First-principles data

1. CdFO4Re [C2/m]: HSE06 calculated Eg^dir 5.34 eV, calculated Eg (with SOC) 5.28 eV, calculated smallest same-k valence-to-conduction gap with SOC 5.32 eV
2. 6H-SZn [P6_3mc]: HSE06 calculated Eg^dir 3.40 eV, calculated Eg (with SOC) 3.38 eV; vs lab value: band gap 3.84 eV (6H)
3. C10H16O5 [P-1]: HSE06 calculated Eg^dir 5.88 eV, calculated Eg (with SOC) 5.81 eV
4. C14H13NO6Zn [P-1]: HSE06 calculated Eg^dir 4.01 eV, calculated Eg (with SOC) 4.00 eV
5. F5NaRh [C2/c]: HSE06 calculated Eg^dir 2.53 eV
6. CeCm(PO4)2 [I-4m2]: HSE06 calculated Eg^dir 4.56 eV
7. Cd2Cl7Fr3 [I4/mmm]: HSE06 calculated Eg^dir 4.28 eV, calculated Eg (with SOC) 3.81 eV, calculated smallest same-k valence-to-conduction gap with SOC 4.11 eV
8. Ac4F2O2Se3 [P-3m1]: HSE06 calculated Eg^dir 3.33 eV, calculated Eg (with SOC) 3.09 eV, calculated smallest same-k valence-to-conduction gap with SOC 3.14 eV
9. Co2SeS [P2]: HSE06 calculated Eg^dir 1.18 eV
10. Ba3Bi2O9W [P-3c1]: HSE06 calculated Eg^dir 2.76 eV, calculated Eg (with SOC) 1.89 eV, calculated smallest same-k valence-to-conduction gap with SOC 1.89 eV
11. RbSe3YZn [Cmcm]: HSE06 calculated Eg^dir 3.08 eV, calculated Eg (with SOC) 2.96 eV
12. CdH6IrNa [F-43m]: HSE06 calculated Eg^dir 5.15 eV, calculated Eg (with SOC) 4.58 eV, calculated smallest same-k valence-to-conduction gap with SOC 4.88 eV
13. Cs2AgCeBr6 [Fm-3m]: HSE06 calculated Eg^dir 4.68 eV
14. CrCuSe4Sn [Imma]: r2SCAN calculated Eg^dir 0.19 eV, calculated Eg (with SOC) 0.14 eV; vs lab value: CrCuSe4Sn (cubic, Fd-3m): band gap 0.5 eV
15. K2NdO15P5 [Cc]: HSE06 (remark: 4f levels left out) calculated Eg^dir 7.28 eV
16. Cl8O9Re4 [P-1]: HSE06 calculated Eg^dir 1.65 eV, calculated Eg (with SOC) 1.60 eV, calculated smallest same-k valence-to-conduction gap with SOC 1.61 eV